Computed values

According to SCAN+rVV10, the (10-10) surface of Sc3Pt2 (P-3m1) (7.9 Å film) has a WF of 3.99 eV.
At the optB86b-vdW level, the (100) surface of Cu2In2Sb (C2/m) (12.9 Å film) shows a WF of 4.23 eV.
According to optB88-vdW, the (110) tetragonal AuPtCa$_2$ surface (P4/mmm, #123) (5.0 Å thick film) has a WF of 3.00 eV.
At the LDA level, the (110) tetragonal CuAg$_4$ surface (P4/mmm, #123) (6.1 Å thick film) shows a WF of 4.82 eV.
At the r²SCAN level, the (11$\bar{2}$0) hexagonal In$_2$Rh$_4$LaCa surface (P$\bar{6}$m2, #187) (6.8 Å thick film) shows a WF of 3.59 eV.
According to optB88-vdW, the (101) surface of Sc5Ru4Rh (P4/mmm) (9.3 Å film) has a WF of 3.86 eV.
According to r²SCAN, the (110) orthorhombic Ni$_3$Co$_4$ surface (Immm, #71) (4.0 Å thick film) has a WF of 4.98 eV.
According to GGA-PBEsol, the (100) tetragonal AlAuTa surface (P4/nmm, #129) (8.5 Å thick film) has a WF of 4.16 eV.
According to HSE, the (11$\bar{2}$0) trigonal InAuSb surface (P3m1, #156) (6.1 Å thick film) has a WF of 4.53 eV.
At the LDA level, the (110) surface of HfTiAuCu (P4mm) (6.9 Å film) shows a WF of 4.13 eV.
According to GGA-PBEsol, the (110) cubic RuPu surface (Pm$\bar{3}$m, #221) (11.7 Å thick film) (remark: doubtful) has a WF of 3.15 eV.
At the HSE12s level, the (001) orthorhombic IrTiSc surface (Pnma, #62) (7.7 Å thick film) shows a WF of 3.14 eV.